Calculations on Si on the C site (SiC) in cubic Ta$_3$Al$_2$C [P4$_1$32, no. 213] (1 out of 4) with HSE06 yield a substitution energy of 2.7 eV.
Calculations on a neutral Se-on-Ga antisite defect (SeGa) (site 6 of 7) in trigonal Ga$_7$AlTe$_4$Se$_4$ [P3m1, no. 156] (48-atom simulation cell) with rVV10 (remark: doubtful: the moment doesn't fit the electron count, so bands are partly filled on this k-mesh) yield a calculated gap between filled and empty levels of 0.000 eV.